DFT results

Y4SiGeS2 [I-4m2, No. 119], (100) surface plane, d_slab = 14.1 Å | optB88-vdW | work function: 3.92 eV
Ag3Cu, (0001)-oriented slab, ca. 9 Å thick, outermost silver exchanged for gold | PBEsol+D3 (remark: doubtful) | work function: 5.00 eV
YPt5Al2 [I4/mmm, No. 139], (100) surface plane, d_slab = 6.1 Å | DFT (PBEsol) | work function: 4.46 eV
LaPdAuSn2 [P21/m], (010) surface, 9.2 Å film | EV93 | work function: 3.58 eV
Ti2Nb [I4/mmm, No. 139], (001) surface plane, d_slab = 17.5 Å | HISS | work function: 3.32 eV
RuP3 [P-1, No. 2], (001) surface plane, d_slab = 18.1 Å | hybrid DFT (HSE06) (remark: doubtful) | work function: 5.22 eV
NaCrF6 [Fm-3m, No. 225], (001) surface plane, d_slab = 12.2 Å | DFT (PBEsol) | work function: 7.33 eV
MgIn6Sn2 [P-3m1, No. 164], (0001) surface plane, d_slab = 9.9 Å | mTASK | work function: 3.41 eV
TbTiSi [P4/nmm, No. 129], (100) surface plane, d_slab = 4.0 Å | DFT (PBEsol) | work function: 3.15 eV
TaPt2 [I4/mmm, No. 139], (110) surface plane, d_slab = 4.8 Å | AM05 | work function: 4.52 eV
CaPtPdGa5 [Imm2, No. 44], (100) surface plane, d_slab = 9.8 Å | DFT (PBEsol) | work function: 4.06 eV
ScAuAg [P4/nmm, No. 129], (100) surface plane, d_slab = 8.8 Å | r²SCAN+SOC | work function: 3.85 eV